Calculated properties

HSE12 gives orthorhombic Ca2CuS3 (Immm, no. 71) a volume per atom of 21 Å³/atom.
AM05 predicts that Ba2Sr2Cu (P4/mmm) has an average DOS within approximately ±0.2 eV of the Fermi level of 0.951 states/eV per atom.